1. tetragonal Ga2AlP2As [I-4m2]: TASK direction-averaged hole mass mh (harmonic mean) 0.274 m_e
2. orthorhombic V5Sn [Cmmm]: DFT-r2SCAN electrical resistivity at 300 K 76.2 μΩ cm
3. hexagonal La2PtPdP2 [P-6m2], +2% (0001) biaxial strain, out-of-plane dimension fixed: DFT-r2SCAN average DOS within approximately ±0.2 eV of the Fermi level 0.233 states/eV per atom, strain energy per atom 15.61 meV per atom, average in-plane stress (tensile positive) 5.576 GPa
4. hexagonal MoPd3 [P63/mmc]: DFT-PBEsol elastic stiffness c33 417.7 GPa, elastic stiffness c44 73.22 GPa, Poisson's ratio νH in the Hill approximation 0.325, polycrystalline longitudinal sound velocity 5.549 km s⁻¹, transverse elastic wave velocity in the polycrystal 2.825 km s⁻¹, Debye temperature (elastic) 385.9 K
5. monoclinic MgCdB4C4 [P2/m]: PET-OMat-S (machine-learned potential) ΔEf 0.04 eV per atom
6. tetragonal Cs2RbTlCl4 [I4/mmm], -1% uniaxial strain parallel to [001]: SCAN+rVV10 calculated band gap Eg 4.22 eV
7. orthorhombic In6PSb5 [C222], at p = 0.5 GPa: PET-OMat-S (machine-learned potential) lowest optical-branch frequency at the BZ center (negative for an imaginary mode) 35.33 cm-1
8. orthorhombic SnSiGe2 [Fmm2], (010) in-plane biaxial strain of +4.5%: DFT-PBEsol mean atomic volume 27.2 Å³ per atom